Relaxed structures from a DFT study of interstitial Zn at the As core of the Frank partial of vacancy type in GaAs (F-43m)

They can include metastable forms and reference structures, such as a clean host or a free molecule. Learned potentials proposed many of the starting structures, and made any amorphous part.

The defect in the dipole's cell (As308Ga308Zn), relaxed in r2SCAN:
617
Lattice="21.3215 -21.2769 -1.8854 20.0624 21.2769 1.9412 0 0 16.0337" pbc="T T T"
As 23.994 -11.886 0.048
As 30.838 -11.074 0.027
Ga 26.316 -11.05 0.027
As 26.305 -8.588 0.034
Ga 28.54 -7.592 0.012
As 33.073 -7.39 0.044
Ga 7.859 -6.676 0.04
As 28.507 -5.186 0.025
Ga 24.01 -4.549 0.042
As 7.893 -4.215 0.028
Ga 30.551 -3.864 0.038
Ga 10.261 -3.676 -0.047
Ga 3.348 -2.988 0.024
As 24.096 -2.114 0.04
Ga 29.533 -1.687 0.037
Ga 26.356 -1.221 0.023
As 3.488 -0.504 0.033
As 37.714 -0.348 0.047
As 19.118 -18.343 0.088
Ga 21.508 -17.586 0.087
As 21.608 -15.123 0.068
Ga 23.973 -14.353 0.055
Ga 16.959 -14.108 0.075
As 17.013 -11.644 0.068
Ga 19.36 -10.957 0.063
Ga 12.436 -10.424 0.076
As 19.387 -8.506 0.061
As 12.45 -7.971 0.086
Ga 21.71 -7.763 0.052
Ga 14.817 -7.409 0.058
Ga 35.284 -6.227 0.059
As 21.71 -5.316 0.053
As 14.845 -4.976 0.062
Ga 17.19 -4.343 0.065
As 35.283 -3.71 0.054
Ga 37.644 -2.841 0.056
As 17.242 -1.922 0.086
Ga 19.556 -1.179 0.067
Ga 12.649 -0.772 0.097
As 12.708 1.551 0.87
As 7.483 6.143 1.906
Ga 9.509 7.783 1.861
Ga 11.707 11.414 1.931
Ga 27.52 -14.322 2.005
As 27.505 -11.798 2.037
Ga 25.162 -7.773 2.041
As 25.153 -5.319 2.044
Ga 27.405 -4.373 2.031
As 31.883 -4.235 2.05
As 4.477 -3.883 2.032
As 27.719 -1.943 2.033
Ga 22.99 -1.254 2.049
As 34.069 -0.295 2.041
Ga 4.784 0.273 2.024
Ga 38.955 0.455 2.049
Ga 31.874 0.996 2.03
As 22.98 1.173 2.045
Ga 25.287 1.952 2.033
As 4.981 2.773 1.994
Ga 7.423 3.506 1.986
As 32.161 3.475 2.021
Ga 34.547 4.028 2.022
As 25.294 4.356 2.023
As 18.507 4.525 2.033
Ga 27.642 4.917 2.02
Ga 20.804 5.297 2.021
As 34.663 6.513 2.011
As 27.727 7.347 2.005
As 14.113 7.709 1.955
As 20.844 7.734 1.997
Ga 30.107 7.848 2.007
Ga 23.159 8.466 1.999
Ga 16.357 8.606 1.984
As 30.13 10.301 1.998
As 23.185 10.906 1.984
As 16.32 11.049 1.958
Ga 25.526 11.578 1.988
Ga 18.623 11.87 1.97
As 25.556 14.021 1.976
As 18.641 14.326 1.957
Ga 20.978 15.094 1.966
As 21.04 17.553 1.956
As 22.693 -18.415 2.095
Ga 17.948 -17.493 2.091
As 25.157 -15.163 2.058
As 18.079 -15.015 2.078
Ga 20.444 -14.285 2.073
As 20.496 -11.82 2.065
As 13.557 -11.349 2.069
Ga 22.835 -11.055 2.053
Ga 15.909 -10.729 2.072
Ga 29.67 -10.541 2.061
As 22.852 -8.595 2.053
As 15.929 -8.278 2.074
As 29.751 -8.089 2.055
As 8.959 -7.596 2.052
Ga 18.276 -7.632 2.066
Ga 11.308 -6.995 2.06
Ga 31.893 -6.738 2.056
As 18.295 -5.194 2.07
As 11.318 -4.514 2.059
Ga 20.609 -4.461 2.059
Ga 13.727 -4.159 2.079
Ga 6.859 -3.254 2.057
Ga 34.057 -2.914 2.053
As 20.683 -2.023 2.062
As 13.706 -1.765 2.095
Ga 16.078 -1.091 2.072
As 7.1 -0.773 2.071
As 16.25 1.306 2.082
Ga 18.52 2.096 2.059
Ga 13.923 5.316 2.156
As 11.495 4.953 2.6
As 12.696 1.554 3.36
As 10.861 7.053 3.742
Ga 12.941 8.365 3.946
As 12.911 10.782 3.941
As 15.158 14.277 3.95
As 17.506 17.605 3.949
As 19.97 20.872 3.944
Ga 26.296 -11.055 4.043
As 26.291 -8.588 4.05
As 12.454 -7.956 4.042
Ga 3.345 -2.982 4.029
Ga 29.529 -1.683 4.022
Ga 26.357 -1.224 4.046
As 3.483 -0.498 4.005
Ga 1.157 0.389 3.995
As 30.533 0.507 4.038
Ga 35.363 0.521 4.037
As 26.389 1.154 4.047
Ga 21.851 2.014 4.049
Ga 15.033 2.142 3.996
As 8.568 2.582 4.04
As 35.625 3.049 4.031
Ga 3.768 3.635 3.978
As 28.734 4.113 4.044
As 21.9 4.447 4.033
Ga 31.124 4.472 4.037
Ga 24.21 5.185 4.041
Ga 17.428 5.353 4.048
As 31.218 6.927 4.017
Ga 33.584 7.47 4.019
As 24.272 7.612 4.003
As 17.454 7.786 4
Ga 26.613 8.259 3.988
Ga 19.746 8.582 4.007
As 26.644 10.69 3.987
As 19.752 11.029 3.981
Ga 29.019 11.225 3.999
Ga 15.154 11.806 3.963
Ga 22.076 11.78 3.986
As 22.112 14.232 3.974
Ga 24.462 14.929 3.982
Ga 17.475 15.139 3.96
Ga 19.873 18.396 3.956
As 19.117 -18.345 4.098
Ga 21.507 -17.588 4.1
As 21.603 -15.125 4.081
Ga 23.966 -14.355 4.067
Ga 16.959 -14.114 4.081
As 23.98 -11.888 4.061
As 17.015 -11.649 4.074
Ga 19.362 -10.959 4.071
Ga 12.444 -10.41 4.058
As 19.389 -8.507 4.069
Ga 21.712 -7.765 4.06
Ga 28.503 -7.547 4.051
Ga 14.819 -7.391 4.087
As 33.075 -7.432 4.055
Ga 7.864 -6.676 4.064
Ga 35.28 -6.245 4.065
As 21.712 -5.318 4.061
As 28.486 -5.154 4.052
As 14.841 -4.955 4.102
Ga 24.013 -4.552 4.051
Ga 17.187 -4.332 4.074
As 7.903 -4.212 4.072
Ga 30.546 -3.859 4.053
As 35.281 -3.722 4.053
Ga 37.64 -2.845 4.064
As 24.097 -2.116 4.056
As 17.237 -1.91 4.064
Ga 19.552 -1.171 4.054
Ga 12.676 -0.772 4.109
As 37.712 -0.35 4.052
Ga 8.243 0.075 4.136
As 19.549 1.26 4.09
As 15.16 4.531 4.075
Ga 10.268 -3.675 4.164
Ga 11.002 3.22 4.23
As 10.341 -1.251 4.802
Ga 28.607 1.825 4.801
Ga 9.559 7.394 5.831
As 7.376 6.147 5.905
As 9.597 9.935 5.855
Ga 11.691 11.353 5.942
As 27.506 -11.807 6.042
Ga 29.719 -10.634 5.978
As 29.772 -8.158 6.018
As 4.469 -3.868 6.038
As 34.127 -0.328 6.048
Ga 4.665 0.324 6.022
Ga 31.933 0.875 6.039
Ga 25.212 1.913 6.041
As 4.959 2.808 5.989
As 32.158 3.411 6.029
Ga 7.38 3.592 6.005
Ga 34.533 4.019 6.033
As 25.332 4.339 6.029
Ga 27.665 5.053 6.026
Ga 20.805 5.287 6.045
As 34.662 6.504 6.025
As 27.714 7.448 6.013
As 14.018 7.541 5.958
As 20.865 7.728 6.006
Ga 30.112 7.868 6.015
Ga 16.27 8.526 5.996
Ga 23.175 8.471 6.008
As 30.139 10.318 6.006
As 23.193 10.91 5.992
As 16.293 10.989 5.97
Ga 25.537 11.565 5.998
Ga 18.601 11.843 5.981
As 25.564 14.015 5.99
As 18.63 14.305 5.967
Ga 20.97 15.086 5.974
As 21.037 17.548 5.963
As 22.7 -18.413 6.109
Ga 17.945 -17.492 6.099
As 25.156 -15.158 6.076
As 18.077 -15.014 6.088
Ga 20.442 -14.284 6.085
Ga 27.513 -14.319 6.052
As 20.493 -11.82 6.077
As 13.548 -11.328 6.075
Ga 22.831 -11.054 6.068
Ga 15.909 -10.742 6.079
As 22.848 -8.593 6.066
As 15.933 -8.298 6.077
Ga 25.156 -7.771 6.057
As 8.982 -7.602 6.063
Ga 18.274 -7.634 6.074
Ga 11.364 -7.111 6.073
Ga 31.89 -6.754 6.05
As 25.15 -5.316 6.058
As 18.29 -5.197 6.076
As 11.41 -4.682 6.077
Ga 20.603 -4.465 6.065
Ga 27.396 -4.354 6.056
As 31.885 -4.244 6.054
Ga 13.737 -4.007 6.091
Ga 6.835 -3.191 6.059
Ga 34.071 -2.937 6.058
As 20.651 -2.029 6.068
As 27.733 -1.93 6.052
As 13.839 -1.551 6.122
Ga 22.963 -1.263 6.056
Ga 16.191 -1.028 6.08
As 6.92 -0.659 6.075
Ga 38.96 0.452 6.059
As 22.934 1.164 6.051
As 16.029 1.376 6.115
Ga 18.37 2.113 6.074
As 18.503 4.536 6.071
Ga 13.898 5.087 6.073
As 12.119 3.423 6.368
As 10.375 -1.202 7.332
Ga 28.607 1.827 7.274
As 10.723 6.884 7.852
Ga 12.845 8.224 7.947
As 12.883 10.685 7.942
Ga 28.533 -7.589 8.031
As 28.502 -5.184 8.043
As 7.916 -4.195 8.04
Ga 10.276 -3.634 7.977
Ga 3.354 -2.97 8.042
Ga 26.35 -1.216 8.043
Ga 8.325 0.195 7.951
Ga 1.162 0.391 8.03
As 30.532 0.506 8.038
As 26.389 1.161 8.036
As 19.551 1.258 8.049
As 8.592 2.807 8.024
As 35.625 3.045 8.037
Ga 3.779 3.641 7.997
As 28.733 4.119 8.013
As 21.912 4.445 8.047
Ga 31.125 4.473 8.018
Ga 24.218 5.185 8.02
As 31.219 6.927 8.017
Ga 33.58 7.484 8.022
As 24.274 7.613 8.017
As 17.46 7.782 7.994
Ga 26.615 8.259 8.035
Ga 19.752 8.581 7.999
As 26.645 10.69 8.013
As 19.757 11.028 7.986
Ga 29.019 11.222 8.011
Ga 15.12 11.769 7.964
Ga 22.08 11.784 7.993
As 22.114 14.237 7.981
As 15.147 14.254 7.956
Ga 24.464 14.94 7.986
Ga 17.467 15.129 7.967
As 17.504 17.6 7.957
Ga 19.877 18.397 7.965
As 19.99 20.875 7.955
As 19.115 -18.344 8.105
Ga 21.504 -17.584 8.107
As 21.606 -15.122 8.091
Ga 23.97 -14.35 8.086
Ga 16.961 -14.11 8.093
As 23.988 -11.885 8.071
As 17.015 -11.645 8.086
Ga 26.31 -11.055 8.058
Ga 19.361 -10.957 8.081
Ga 12.439 -10.42 8.091
As 26.301 -8.591 8.056
As 19.386 -8.505 8.079
As 12.453 -7.965 8.101
Ga 21.709 -7.762 8.071
Ga 14.818 -7.396 8.07
As 33.072 -7.436 8.054
Ga 7.87 -6.664 8.055
Ga 35.277 -6.25 8.071
As 21.707 -5.315 8.071
As 14.843 -4.959 8.068
Ga 24.007 -4.549 8.061
Ga 17.188 -4.328 8.08
Ga 30.547 -3.862 8.056
As 35.28 -3.725 8.068
Ga 37.638 -2.848 8.072
As 24.092 -2.113 8.058
As 17.23 -1.906 8.102
Ga 29.531 -1.685 8.053
Ga 19.547 -1.173 8.084
Ga 12.689 -0.595 8.105
As 3.497 -0.484 8.051
As 37.709 -0.353 8.063
Ga 35.361 0.518 8.06
Ga 21.852 2.013 8.055
Ga 10.73 4.367 8.131
As 15.11 4.527 8.116
Ga 17.386 5.352 8.082
Ga 14.936 2.124 8.227
As 12.584 1.734 8.905
Ga 9.495 7.578 9.816
As 9.543 10.044 9.901
Ga 11.692 11.352 9.936
Ga 29.7 -10.586 10.035
As 29.763 -8.125 10.046
Ga 27.402 -4.369 10.046
As 4.503 -3.856 10.043
Ga 6.891 -3.197 10.04
As 27.716 -1.94 10.049
As 7.169 -0.686 10.022
Ga 4.813 0.298 10.03
Ga 31.874 0.995 10.046
As 4.976 2.801 10.016
As 32.161 3.474 10.037
Ga 7.383 3.588 10.015
Ga 34.547 4.028 10.039
As 25.293 4.357 10.044
Ga 27.642 4.917 10.038
Ga 20.812 5.299 10.05
As 7.387 6.171 9.955
As 34.664 6.512 10.028
As 27.73 7.348 10.023
As 14.101 7.666 9.951
As 20.853 7.737 10.014
Ga 30.11 7.845 10.024
Ga 23.166 8.472 10.016
Ga 16.345 8.591 9.986
As 30.135 10.299 10.014
As 23.193 10.914 10
As 16.315 11.033 9.972
Ga 25.534 11.588 10.005
Ga 18.62 11.866 9.984
As 25.567 14.035 9.992
As 18.641 14.322 9.974
Ga 20.981 15.098 9.983
As 21.045 17.557 9.973
As 22.691 -18.415 10.113
Ga 17.947 -17.493 10.109
As 25.16 -15.163 10.092
As 18.08 -15.016 10.097
Ga 20.445 -14.285 10.096
Ga 27.521 -14.321 10.081
As 20.495 -11.82 10.085
As 27.508 -11.804 10.066
As 13.558 -11.349 10.084
Ga 22.834 -11.055 10.077
Ga 15.909 -10.726 10.087
As 22.85 -8.595 10.073
As 15.928 -8.275 10.085
Ga 25.159 -7.773 10.061
As 8.966 -7.599 10.061
Ga 18.274 -7.628 10.082
Ga 11.312 -6.987 10.074
Ga 31.894 -6.754 10.056
As 25.151 -5.319 10.061
As 18.291 -5.189 10.084
As 11.324 -4.504 10.075
Ga 20.606 -4.458 10.076
As 31.886 -4.247 10.057
Ga 13.729 -4.126 10.078
Ga 34.056 -2.919 10.064
As 20.676 -2.02 10.078
As 13.693 -1.729 10.085
Ga 22.984 -1.252 10.066
Ga 16.068 -1.074 10.099
As 34.067 -0.297 10.056
Ga 38.951 0.455 10.063
As 22.977 1.175 10.06
As 16.244 1.32 10.103
Ga 25.285 1.953 10.051
Ga 18.512 2.096 10.077
As 18.518 4.526 10.073
Ga 13.976 5.269 10.131
As 11.563 4.734 10.506
As 12.749 1.474 11.434
As 10.869 6.894 11.685
Ga 12.916 8.299 11.938
As 12.9 10.734 11.946
Ga 28.514 -7.559 12.042
Ga 3.347 -2.981 12.037
Ga 29.532 -1.686 12.031
As 3.483 -0.498 11.998
Ga 1.156 0.39 12.001
Ga 15.037 2.133 12.036
As 8.562 2.551 12.022
As 35.625 3.048 12.047
Ga 3.766 3.634 12.009
As 31.219 6.926 12.034
Ga 33.584 7.469 12.034
As 24.273 7.613 12.022
As 17.445 7.785 12.009
Ga 26.614 8.26 12.005
Ga 19.741 8.582 12.016
As 26.646 10.691 12.002
As 19.754 11.031 11.995
Ga 29.023 11.222 12.012
Ga 15.14 11.785 11.973
Ga 22.08 11.787 12.001
As 22.123 14.243 11.988
As 15.153 14.262 11.962
Ga 24.476 14.949 11.998
Ga 17.471 15.132 11.974
As 17.503 17.601 11.964
Ga 19.871 18.395 11.97
As 19.965 20.871 11.957
As 19.118 -18.344 12.116
Ga 21.509 -17.59 12.119
As 21.609 -15.126 12.103
Ga 23.975 -14.357 12.098
Ga 16.957 -14.113 12.098
As 23.986 -11.889 12.083
As 17.013 -11.647 12.09
Ga 26.304 -11.053 12.066
Ga 19.36 -10.957 12.088
Ga 12.443 -10.412 12.072
As 26.295 -8.588 12.066
As 19.387 -8.506 12.085
As 12.454 -7.96 12.054
Ga 21.711 -7.763 12.077
Ga 14.817 -7.389 12.096
As 33.077 -7.427 12.058
Ga 7.862 -6.686 12.064
Ga 35.282 -6.24 12.074
As 21.711 -5.316 12.077
As 28.492 -5.164 12.055
As 14.838 -4.953 12.101
Ga 24.012 -4.55 12.067
Ga 17.185 -4.332 12.091
As 7.9 -4.224 12.054
Ga 30.549 -3.862 12.058
As 35.282 -3.718 12.066
Ga 37.641 -2.843 12.078
As 24.096 -2.115 12.07
As 17.232 -1.91 12.083
Ga 19.548 -1.171 12.074
Ga 26.357 -1.226 12.064
Ga 12.678 -0.822 12.15
As 37.712 -0.349 12.067
Ga 8.236 0.057 12.15
As 30.534 0.504 12.055
Ga 35.363 0.52 12.052
As 26.389 1.153 12.063
As 19.552 1.26 12.105
Ga 21.853 2.014 12.067
As 28.736 4.112 12.06
As 21.9 4.447 12.061
As 15.118 4.525 12.124
Ga 31.125 4.471 12.054
Ga 24.21 5.186 12.064
Ga 17.396 5.351 12.073
Ga 10.263 -3.689 12.182
Ga 11.031 3.053 12.22
As 10.332 -1.277 12.833
Ga 28.607 1.824 12.817
Ga 9.624 7.348 13.826
As 9.615 9.928 13.842
As 7.431 6.089 13.945
Ga 11.689 11.359 13.94
Ga 29.729 -10.623 13.96
As 29.773 -8.145 14.02
As 4.438 -3.906 14.049
Ga 6.802 -3.273 14.043
As 6.853 -0.78 14.011
Ga 4.644 0.296 14.027
As 4.969 2.779 14.002
As 32.158 3.41 14.046
Ga 7.412 3.512 14.012
Ga 34.533 4.019 14.05
As 25.335 4.338 14.047
Ga 27.668 5.052 14.042
As 34.661 6.504 14.041
As 27.714 7.447 14.029
As 14.03 7.578 13.976
As 20.854 7.727 14.02
Ga 30.111 7.868 14.031
Ga 16.274 8.548 14.001
Ga 23.167 8.468 14.023
As 30.139 10.318 14.022
As 23.187 10.907 14.007
As 16.297 11.008 13.985
Ga 25.533 11.561 14.012
Ga 18.604 11.85 13.994
As 25.561 14.01 14.003
As 18.632 14.311 13.981
Ga 20.972 15.088 13.987
As 21.038 17.55 13.975
As 22.707 -18.416 14.124
Ga 17.946 -17.491 14.116
As 25.187 -15.169 14.095
As 18.076 -15.013 14.105
Ga 20.44 -14.283 14.101
Ga 27.562 -14.339 14.065
As 20.494 -11.819 14.093
As 27.525 -11.818 14.057
As 13.546 -11.328 14.092
Ga 22.832 -11.052 14.084
Ga 15.907 -10.741 14.094
As 22.851 -8.592 14.081
As 15.929 -8.296 14.091
Ga 25.16 -7.767 14.07
As 8.972 -7.605 14.075
Ga 18.273 -7.637 14.09
Ga 11.358 -7.13 14.087
Ga 31.892 -6.747 14.056
As 25.153 -5.315 14.072
As 18.289 -5.201 14.091
As 11.406 -4.708 14.09
Ga 20.603 -4.467 14.082
Ga 27.405 -4.364 14.065
As 31.885 -4.238 14.064
Ga 13.74 -4.053 14.109
Ga 34.073 -2.934 14.072
As 20.654 -2.032 14.083
As 27.738 -1.938 14.063
As 13.843 -1.61 14.146
Ga 22.966 -1.265 14.073
Ga 16.189 -1.048 14.11
As 34.129 -0.327 14.065
Ga 38.964 0.453 14.073
Ga 31.933 0.874 14.056
As 22.936 1.162 14.068
As 16.054 1.36 14.13
Ga 25.215 1.911 14.058
Ga 18.389 2.11 14.093
As 18.476 4.536 14.095
Ga 13.828 5.127 14.104
Ga 20.786 5.287 14.065
As 11.509 4.358 14.173
Ga 28.608 1.826 15.29
As 10.31 -1.254 15.36
Zn 10.909 2.669 15.766
As 10.802 7.255 15.923
Ga 8.111 -0.016 15.967
Ga 1.163 0.389 16.046
As 8.478 2.44 16.005
Ga 3.793 3.625 16.01
As 28.735 4.118 16.03
Ga 31.125 4.473 16.035
Ga 24.216 5.184 16.033
As 31.218 6.928 16.034
Ga 33.579 7.484 16.039
As 24.269 7.61 16.032
As 17.44 7.782 16.01
Ga 12.952 8.392 15.971
Ga 19.738 8.572 16.015
As 26.639 10.685 16.028
As 12.918 10.808 15.96
As 19.745 11.02 16.002
Ga 29.013 11.221 16.025
Ga 15.154 11.832 15.981
Ga 22.068 11.77 16.009
As 22.098 14.22 15.996
As 15.162 14.299 15.973
Ga 24.445 14.912 16.001
Ga 17.482 15.151 15.982
As 17.512 17.616 15.972
Ga 19.883 18.404 15.979
As 19.996 20.878 15.967
As 30.533 0.505 16.055
Ga 35.364 0.519 16.077
As 26.392 1.157 16.052
As 19.559 1.253 16.068
Ga 21.858 2.011 16.073
As 35.625 3.046 16.054
As 21.91 4.443 16.057
As 15.018 4.544 16.146
Ga 17.327 5.351 16.093
Ga 26.61 8.255 16.05
Ga 15.016 2.148 16.222
Ga 9.993 5.02 16.485
